Calculations on polar orthorhombic Hf0.75Zr0.25O2 (space group 29) with cation-site Sr at 3.12% and compensating O vacancies on 1.56% of the O sublattice (stress-free, single Hf23Zr8SrO63 special quasirandom structure, collective polarization reversal through the Pbcm intermediate with oxygen crossing the cation planes) with r2SCAN+rVV10 yield a volume per cation site (at the transition state) of 32.82 Å³ and a calculated band gap (at the transition state) of 3.90 eV.
With r2SCAN+rVV10, we obtain for a cluster of 6 Fe atoms on the clean β-Si3N4(0001) surface (most favorable stacked or standing-up configuration) (remark: the surface is metastable, as it has a lower form) a shortest Fe-Fe distance within the cluster of 2.35 Å, a shortest distance to a surface N atom of 1.91 Å, a net Bader charge on the cluster of 2.53 e, a net Hirshfeld spin moment on the cluster of 19.5 μB and an adhesion energy against the free cluster frozen in this shape (positive if bound) of 15.11 eV.
Calculations on a pair made of fluorine on the oxygen site and a missing oxygen atom (F_O–v_O) in alpha-quartz germanium dioxide (No. 152) (charge 0, spin 1/2, about C1 symmetry, nucleus: O with 2 Ge at 1.74 to 1.78 Å, 4.13 Å from the atom with the most spin) with HSE (remark: this charge is never the stable one) yield an isotropic ¹⁷O hyperfine coupling a of -58.2 MHz, an axial ¹⁷O hyperfine coupling b (A∥ = a + 2b) of -12.0 MHz, a quadrupole coupling eQVzz/h of ¹⁷O of -7.19 MHz, a field-gradient asymmetry η of 0.51, a net spin on the atom (in its Voronoi cell) of 0.070 electrons and a net s spin on the atom (in its PAW sphere) of 0.007 electrons.
Calculations on an O atom (bonded to 2 In and 1 Ga; 2.53 Å from the defect) at an O vacancy (charge 0; the missing O was bonded to 4 In; nearest metals In at 1.8 Å, In at 2.1 Å, In at 2.3 Å, In at 2.7 Å and Ga at 3.7 Å) in amorphous indium-gallium oxide (2:1 In:Ga) with r²SCAN (remark: not checked against measurements; a learned potential made the glass; with the core hole its sign may differ) yield an initial-state O 1s binding-energy shift (relative to its element's mean in the defect-free film) of 0.35 eV and an initial-state O 1s binding-energy shift (relative to the same atom without the defect) of -0.08 eV.
Calculations on cadmium on the indium site (Cd_In) in bixbyite indium oxide (at the In site with 6 O neighbors (average distance 2.19 Å), spin moment 1 μB in the 0 charge state and 0 μB in the -1 charge state) with HSE (remark: such values missed their lab check) yield a relaxation energy (charge 0, from the geometry of charge -1) of 0.55 eV, a Huang Rhys factor (charge 0, from the geometry of charge -1) of 12, an effective phonon energy (charge 0, along the 0/-1 configuration coordinate) of 36 meV, a relaxation energy (charge -1, from the geometry of charge 0) of 0.63 eV, a Huang Rhys factor (charge -1, from the geometry of charge 0) of 14 and an effective phonon energy (charge -1, along the 0/-1 configuration coordinate) of 38 meV.
Calculations on aqueous HF attack breaking the Si-O bond of Si(C6H5)(OH)2-OSiH3 (cluster model of a low-k dielectric film or a silane monolayer) (microsolvated by 3 extra waters, 1 mol/L etchant, associative route) with PBE0-D3(BJ)/SMD//B3LYP-D4 (remark: this method missed its lab check) yield a Gibbs energy barrier at 25 °C (largest rise from the reactants or any minimum reached first) of 54.5 kJ/mol and a log10 of the Eyring rate per bond in s⁻¹ (25 °C, 1 mol/L of etchant) of 3.2.
With r2SCAN+rVV10, we obtain for the band of the Mo-O stretch of O bonded to Mo (mixed with the Si-O stretch of O bonded to Mo and Si; the higher in wavenumber of 2 such; one mode per cell) at the reacting site after the step O-MoOCl3* + H → O-MoOCl2* + HCl (earlier: MoOCl4 binds at O-H and loses Cl as HCl) on OH-terminated α-cristobalite SiO2(101) with 4.9 single Si-OH groups per nm² (lateral cell size 1.6 nm²) (remark: not checked against measurements; the product may have lower forms) an infrared intensity (per cell, field normal to the surface) of 110 km/mol.
Calculations on an added B atom (bonded to 1 H at 1.39 Å and 3 Si at 2.06 to 2.07 Å; 3.9 Å into the Si from the interface) at B on Si's site with added H (charge 0; 3.5 Å into the Si from the interface) in a stack of SiO2 on (001)-oriented Si with HSE (remark: one small model of the interface) yield an intrinsic-atomic-orbital (IAO) charge of B (ground state) of -0.58 e.
Calculations on substitutional Si on the C site near the interface of nitrided SiO2 on 4H-SiC(11-20) (at a depth of 6.8 Å in the 4H-SiC from interface 2, site bound to 4 Si) with HSE (remark: one site in one model) yield a net spin moment (charge state +1) of 1 μB, a length of the Si atom's shortest bond, to Si (charge state +1) of 2.160 Å, an intrinsic atomic orbital (IAO) charge of the Si atom (charge state +1) of -0.11 e and a largest Hirshfeld spin of one atom, on Si (charge state +1) of 0.23 μB.
With GGA-PBEsol, we obtain for substitutional Cu on Si sites at the WSi2(110)/TaN(0001) interface (tetragonal WSi2, Ta-terminated WC-type TaN) (area per solute 0.71 nm², supercell with 4:9 surface cells, rotation angle 0.2°, in-plane strains in TaN of 3.1% and 2.3%) (remark: not checked against measurements; an idealized interface, with no sites tried inside the TaN) a segregation energy from a substitutional site in bulk WSi2 (negative if bound) (most stable site) of -0.58 eV.
Calculations on the aqueous oxidation of the Si-H bond of Si(GeH3)3-H (a SiGe cluster model) by H2O2 with HCl (3 more explicit waters, c(etchant) = 1 mol/L, etchant preassembled, oxidation in one step) with B3LYP-D4/C-PCM (remark: this method missed its lab check) yield a Gibbs energy rise at 25 °C (between the two points that set ωB97M-V's barrier) of 111.8 kJ/mol.
With r2SCAN with a full core hole, we obtain for an O atom (neighbours Ga at 1.85 Å (which has 5 O), Ga at 1.94 Å (5 O), In at 2.14 Å (6 O)) in amorphous indium-gallium oxide (1:2 In:Ga) (undefected host, quenched structure no. 3, broadening width 1 eV, energies corrected to reproduce the experimental peak in ZnO) (remark: not checked against measurements; a learned potential made the glass) a peak cross-section of the O K-edge absorption (1st of 3 peaks) of 1.13 Mb, a peak cross-section of the O K-edge absorption (2nd of 3 peaks) of 0.76 Mb and a peak cross-section of the O K-edge absorption (3rd of 3 peaks) of 0.53 Mb.
Calculations on the gas-phase proton-transfer reaction TaBr5 + PH3 → Ta(PH2)Br4 + HBr with ωB97X-D3(BJ) yield a Ta-P distance (new bond in the first product) of 2.46 Å, a Ta-P Mayer bond order (new bond in the first product) of 1.21, a Hirshfeld charge on the Ta in the first product of 0.43 e, a H-Br distance (new bond in the second product) of 1.42 Å and a H-Br Mayer bond order (new bond in the second product) of 0.99.
With harmonic transition-state theory on r2SCAN+rVV10//rev-vdW-DF2, we obtain for Al(CH3)Cl(ads) → Al(CH3)(ads) + Cl(ads) on Al-terminated NiAl(100) (remark: the same calculation in rev-vdW-DF2 missed its lab check on barriers) a log10 of the forward rate constant in s⁻¹ (200 °C) of 11.3, a log10 of the forward rate constant in s⁻¹ (300 °C) of 11.6, a log10 of the forward rate constant in s⁻¹ (400 °C) of 11.8 and a log10 of the backward rate constant in s⁻¹ (300 °C, per site at unit coverages) of 5.9.
With HSE06 ΔSCF on r2SCAN geometries, we obtain for an O atom (neighbours Ga at 1.92 Å (which has 5 O), In at 2.06 Å (5 O), In at 2.12 Å (5 O); 2.67 Å from the defect) at interstitial H (charge -1; as H on metal; nearest metals Zn at 1.7 Å, In at 1.8 Å, In at 2.6 Å, In at 3.3 Å and Ga at 3.7 Å) in In-Ga-Zn oxide (amorphous, 3:2:1 metal atomic ratio) (remark: not checked against measurements; a learned potential made the glass; usually not the lowest form at this charge; without the cell's charged background, about 0.2 eV higher per unit of positive charge) a core-level O 1s binding-energy shift (relative to its element's mean in the defect-free film) of -0.54 eV.
Calculations on the aqueous WO2(OH)-OWO2OH + OH⁻ reaction (W–O cleavage, WO3 cluster model) (2 more waters included explicitly, 1 mol dm⁻³ etchant, proceeds by hydrolysis) with PBE0-D3(BJ)/SMD//B3LYP-D4 (remark: this method missed its lab check; includes the metal's uptake of water; the metal may hold too few waters; forms with a further bridge, which can be much lower, were left out) yield a Gibbs energy of the product complex relative to the separated reactants (25 °C) of -93.0 kJ/mol.
Calculations on chromium on the silicon site (Cr_Si) in zinc-blende Si0.5Ge0.5 (No. 216) (ordered alloy, q = -1, S = 3/2, approximately C_3v symmetry) with DD-PBE0 on HSE06 geometries (remark: may be spin-contaminated) yield a net spin on all the Cr atoms of 3.41 electrons, a net spin on all the Ge atoms of -0.34 electrons and a net spin on all the Si atoms of -0.07 electrons.
With r2SCAN+rVV10, we obtain for (Li, Si) co-doped layered hexagonal GaN with 2.08% Li and 4.17% Si on the cation sites, layers held flat (σ = 0, single SQS configuration, Ga45Si2LiN48) (remark: not checked against measurements) an energy relative to the wurtzite phase of 471.3 meV per formula unit.
Calculations on a pair made of carbon on the oxygen site and germanium on the zirconium site (C_O–Ge_Zr) in monoclinic zirconia (charge -1, spin 1/2, on the O site with 4 Zr at a mean 2.21 Å, about C1 symmetry, nucleus: O with 3 Zr at 2.04 to 2.15 Å, 2.71 Å from the atom with the most spin) with PBEsol on HSE06 geometries (remark: this charge is never the stable one) yield an isotropic ¹⁷O hyperfine coupling a of -7.30 MHz, an axial ¹⁷O hyperfine coupling b (A∥ = a + 2b) of -2.99 MHz, a quadrupole coupling eQVzz/h of ¹⁷O of -1.13 MHz and a net spin on the atom (in its Voronoi cell) of 0.020 electrons.
With RPBE, we obtain for an isolated Ta adatom at the B-type step (triangular microfacet) on Hf(0001) (remark: the same calculation in r2SCAN+rVV10 missed its lab check on metal adatoms; the adatom is metastable, as it's lower once it enters or rearranges the surface) an adsorption energy at the step's foot, from the free atom (negative if bound) of -6.335 eV.
Calculations on gaseous GaCl2(NiPr2) (name: dichloro(diisopropylamido)gallium) with binary-encounter-Bethe (BEB) theory on Hartree-Fock orbitals with an ωB97M-V threshold (remark: not checked against measurements) yield a total electron-impact ionization cross section at 10 eV of 0.248 Å², a total electron-impact ionization cross section at 12 eV of 0.568 Å², a total electron-impact ionization cross section at 15 eV of 2.53 Å², a total electron-impact ionization cross section at 20 eV of 8.27 Å², a total electron-impact ionization cross section at 30 eV of 16.8 Å² and a total electron-impact ionization cross section at 50 eV of 24.1 Å².
With HSE06 on r2SCAN+rVV10 geometries, we obtain for polar orthorhombic HfO2 (space group 29) with cation-site Y at 6.25% and compensating O vacancies on 1.56% of the O sublattice (in-plane lattice fixed to the polar phase's (001) plane at -2% biaxial strain, most stable orientation of this phase, one Hf30Y2O63 special quasirandom structure) (remark: not checked against measurements) a highest filled level relative to the polar Pca21 film's (aligned at the anions) of -0.08 eV and a lowest empty level relative to the polar Pca21 film's (aligned at the anions) of -0.03 eV.
Calculations on Ga on Al's site next to Hf on Al's site in wurtzite AlN (P63mc) (charge 0, spin 1/2, about C1 symmetry, nucleus: Al with 4 N at 1.90 to 1.92 Å, 2.98 Å from the atom with the most spin) with r2SCAN on HSE06 geometries yield a quadrupole coupling eQVzz/h of ²⁷Al of -1.78 MHz and a net spin on the atom (in its Voronoi cell) of 0.121 electrons.
Calculations on chlorine substituting for oxygen in amorphous indium gallium zinc oxide (In:Ga:Zn = 10:1:1) (O site originally coordinated by two Ga at 1.86 and 1.87 Å and one Zn at 1.97 Å) with r²SCAN (remark: a learned potential made the glass; not checked against measurements; one site in one model) yield a Fermi level, counted upwards from the conduction band minimum, at which the ion takes two electrons and parts into a neutral O vacancy and a distant ion (charge +1) of 1.47 eV.
Calculations on a W atom (bonded to 4 N, and to O of the surface) of intact adsorbed W(NtBu)2(NMe2)2 on a-Al2O3 functionalized with OH at 7.2 groups/nm² (surface coverage 0.45 nm⁻²) with PBEsol ΔSCF on r2SCAN+rVV10 geometries (remark: not checked against measurements; one small patch, and a learned potential made the glass; the surface is metastable, as it has a lower form; at best metastable, as a reacted form is lower; less sure for a transition metal in a compound) yield a core-level W 4f7/2 binding-energy shift (relative to W bonded to 4 N in gaseous W(NtBu)2(NMe2)2) of 0.47 eV.
With LDA on PBEsol geometries, we obtain for tungsten atoms randomly occupying ruthenium lattice sites in ruthenium (No. 194) (concentration of 6.2 per 100 host sites) a density of states at the Fermi level of 0.77 states/(eV atom).
Calculations on the reaction SiH3SiH2SiH2* → SiH3SiH2* + SiH2* on Si-terminated Mo5Si3(110) with harmonic transition-state theory on r2SCAN+rVV10//rev-vdW-DF2 (remark: the same calculation in rev-vdW-DF2 missed its lab check on barriers) yield a log10 of the backward rate constant in s⁻¹ (300 °C, per site at unit coverages) of 4.7.
With G0W0@ωB97X-D3(BJ)//ωB97X-D3(BJ), we obtain for gaseous WCp(CO)(NO) (name: carbonyl(cyclopentadienyl)(nitrosyl)tungsten) (remark: not checked against measurements; a ground state's spin is unsure) a binding energy of occupied level 19 (counted from the highest, with levels of like energy grouped) of 33.7 eV.
With r2SCAN+rVV10, we obtain for the reaction Sn(OCH3)2* + 2 F* → Sn vacancy + SnF2(OCH3)2(g) at a top Sn atom (originally bonded to 6 F) on SnF4 (001) surface (lateral cell area of 1.65 nm²) (remark: not checked against measurements) a desorption energy of the etch product of 4.82 eV.
With DD-RSH-CAM, we obtain for rhenium on the hafnium site (Re_Hf) in CdI2-type hafnium disulfide a highest stable charge of 0.00 e and a lowest stable charge of -1 e.
Calculations on the band of the rock of CH3 bonded to Mg and Si (mixed with the rock of CH3 bonded to Si; the lower in wavenumber of 2 such; 2 modes per cell) at the reacting site after the step SiMe3(NMe2) → SiMe3* + NMe2* on bare MgO(100) (lateral cell size 1.4 nm²) with r2SCAN+rVV10 (remark: not checked against measurements; the product may have lower forms) yield an infrared intensity (per cell, field normal to the surface) of 0.4 km/mol.
Calculations on Ti substituting for Ru at the Σ9 (221)[1-10] symmetric tilt grain boundary in CsCl-type RuAl (1.25 solute atoms per nm²) with LAK + Landauer transport (remark: the same calculation in r2SCAN missed its lab check on pure metals' clean boundaries; may not be converged) yield a specific resistance added to the clean boundary's of 0.264 fΩ m², a specific resistance of 1.16 fΩ m², a mean electron reflection probability of 61.6 % and a Landauer conductance per area of 0.5286 ×10¹⁵ S/m².